First-principles data

According to DFT-PBE, Fe3Ni2 (100) (space group C2/m, no. 12) (17.4 Å thick) has a mean nearest-neighbour (NN) spacing of 2.408 Å, a distance between the top and bottom atomic planes of the slab of 15.93 Å and a smallest interatomic separation of 2.318 Å. According to DFT-PBEsol, HfMoN2 (11-20) (space group P-6m2, no. 187) (3.6 Å thick) has a mean nearest-neighbour (NN) spacing of 2.032 Å, a distance between the top and bottom atomic planes of the slab of 2.409 Å and a smallest interatomic separation of 2.009 Å.